| Formula | Space group | Case | Functional | Remark | Result |
|---|---|---|---|---|---|
| m-HfO<sub>2</sub> | - | Hf<sub>i</sub>, charge -1, spin 1/2, about C1 symmetry, nucleus: O with 4 Hf at 2.10 to 2.26 Å, 3.26 Å from the atom with the most spin | r2SCAN on HSE06 geometries | in a test radical the isotropic part was over 25% off the all-electron value | ¹⁷O isotropic hyperfine coupling constant -23.3 MHz; b(¹⁷O) in A∥ = a + 2b -4.78 MHz |
| baddeleyite (ZrO<sub>2</sub>) | - | V<sub>O</sub>, charge -1, spin 1/2, on the O site with 4 Zr at a mean 2.21 Å, about C1 symmetry, nucleus: O with 4 Zr at 2.13 to 2.30 Å, 3.94 Å from the atom with the most spin | r2SCAN on HSE06 geometries | in a test radical the isotropic part was over 25% off the all-electron value | ¹⁷O isotropic hyperfine coupling constant -5.11 MHz; b(¹⁷O) in A∥ = a + 2b -3.50 MHz |
| θ-Al2O3 | C2/m | vacancy of O, charge -1, spin 1/2, on the O site with 3 Al at a mean 1.79 Å, about Cs symmetry, nucleus: O with 4 Al at 1.88 to 1.98 Å, 4.4 Å from the atom with the most spin, mean of 2 alike | HSE06 | - | ¹⁷O isotropic hyperfine coupling constant -37.2 MHz; b(¹⁷O) in A∥ = a + 2b -3.52 MHz; ¹⁷O NQCC -0.47 MHz; quadrupole asymmetry parameter 0.60; spin density integrated over the atom's Voronoi cell 0.032 electrons; N<sub>s</sub>↑ − N<sub>s</sub>↓ in the atom's PAW sphere 0.004 electrons |
| α-quartz SiO<sub>2</sub> | - | V<sub>Si</sub>, charge -3, spin 1/2, about C1 symmetry, nucleus: O with 2 Si at 1.61 to 1.62 Å, part of the defect, 3.55 Å from the atom with the most spin | r2SCAN on HSE06 geometries | HSE06, which gave the structure, may spread the hole too far; in a test radical the isotropic part was over 25% off the all-electron value | ¹⁷O isotropic hyperfine coupling constant 0.11 MHz; b(¹⁷O) in A∥ = a + 2b -0.17 MHz |
| InGaZnO4 | P2/m | Zn on Ga's site, Ga and Zn ordered in rows, charge 0, spin 1/2, about Cs symmetry, nucleus: O with 1 Ga at 1.94 Å and 2 Zn at 2.07 Å, with the most spin | HSE06 | - | ¹⁷O isotropic hyperfine coupling constant -53.1 MHz; b(¹⁷O) in A∥ = a + 2b -120 MHz; ¹⁷O NQCC -12.3 MHz; quadrupole asymmetry parameter 0.20; spin density integrated over the atom's Voronoi cell 0.782 electrons; N<sub>s</sub>↑ − N<sub>s</sub>↓ in the atom's PAW sphere 0.012 electrons |
| ordered Hf<sub>0.5</sub>Zr<sub>0.5</sub>O<sub>2</sub> | #7 | V<sub>O</sub>, polar orthorhombic phase, Hf and Zr in alternate (001) planes, charge +1, spin 1/2, on the O site with 1 Hf and 2 Zr at a mean 2.11 Å, about C1 symmetry, nucleus: O with 2 Hf at 2.05 to 2.14 Å and 1 Zr at 2.13 Å, 3.21 Å from the atom with the most spin | PBEsol on HSE06 geometries | - | ¹⁷O isotropic hyperfine coupling constant -8.26 MHz; b(¹⁷O) in A∥ = a + 2b -3.72 MHz; ¹⁷O NQCC 1.06 MHz; spin density integrated over the atom's Voronoi cell 0.047 electrons |
| ZnO | - | V<sub>Zn</sub>–V<sub>O</sub> center, charge +2, spin 1, about Cs symmetry, nucleus: O with 4 Zn at 1.95 to 1.98 Å, 3.04 Å from the atom with the most spin, mean of 2 alike, the higher in isotropic coupling's size of 2 such | HSE06 | - | ¹⁷O isotropic hyperfine coupling constant -1.88 MHz; b(¹⁷O) in A∥ = a + 2b -2.90 MHz; ¹⁷O NQCC -0.62 MHz; quadrupole asymmetry parameter 0.26; spin density integrated over the atom's Voronoi cell 0.031 electrons; N<sub>s</sub>↑ − N<sub>s</sub>↓ in the atom's PAW sphere 0.001 electrons |
| sinoite (Si<sub>2</sub>N<sub>2</sub>O) | - | Fe<sub>Si</sub>, charge 0, spin 2, about C1 symmetry, nucleus: O with 1 Si at 1.62 Å and 1 Fe at 1.77 Å, 1.77 Å from the atom with the most spin | r2SCAN on HSE06 geometries | in a test radical the isotropic part was over 25% off the all-electron value | ¹⁷O isotropic hyperfine coupling constant -12.8 MHz; b(¹⁷O) in A∥ = a + 2b 3.61 MHz |
| β-Ga<sub>2</sub>O<sub>3</sub> | - | Mg<sub>Ga</sub>, charge +1, spin 1, on the Ga site with 6 O at a mean 2.00 Å, about C1 symmetry, nucleus: O with 2 Ga at 1.90 Å and 1 Mg at 2.07 Å, 3.0 Å from the atom with the most spin | HSE06 | - | ¹⁷O isotropic hyperfine coupling constant -36.3 MHz; b(¹⁷O) in A∥ = a + 2b -44.7 MHz; ¹⁷O NQCC -6.72 MHz; quadrupole asymmetry parameter 0.48; spin density integrated over the atom's Voronoi cell 0.566 electrons; N<sub>s</sub>↑ − N<sub>s</sub>↓ in the atom's PAW sphere 0.013 electrons |